- Sn2GeSi in P-6m2, neutral Li interstitial, 32-atom cell, from the pure elements: DFT-r2SCAN formation energy E_f -0.07 eV
- Hf2ZrC3 (110) in I4/mmm, no. 139, 6.9 Å thick: r2SCAN+SOC density of states N(E) averaged over approximately EF ± 0.2 eV 0.143 states/eV per atom